Calculated properties

According to r2SCAN+rVV10, cristobalite-type boron orthophosphate in No. 82 has a length of lattice vector a of 4.305 Å and a lattice parameter c of 6.655 Å. Experimentally, BPO4 (I-4) has a = 4.342, c = 6.645 Å (tetragonal).
At the HSE06 hybrid DFT level, Ca3Cr2Si3O12 in Ia-3d shows an aggregate shear modulus of 96.1 GPa, an aggregate Young's modulus of 240 GPa, a Poisson's ratio of a randomly oriented polycrystal of 0.249, a stiffness matrix element C11 of 309 GPa, a stiffness matrix element C12 of 85.0 GPa and a stiffness matrix element C13 of 85.0 GPa. As measured, it has a shear modulus of 92 GPa (uvarovite garnet), a C11 of 304 GPa (uvarovite, garnet, single crystal, 298 K) and a C12 of 91 GPa (uvarovite, garnet, single crystal, 298 K).
According to B3LYP, cubic pyrochlore Cd₂Re₂O₇ has a local spin moment on Re of 0.78 Bohr magnetons.
At the G₀W₀@r2SCAN level, orthorhombic caesium lead bromide in No. 62 (on the r2SCAN+rVV10 structure) shows a calculated Eg^dir of 3.67 eV.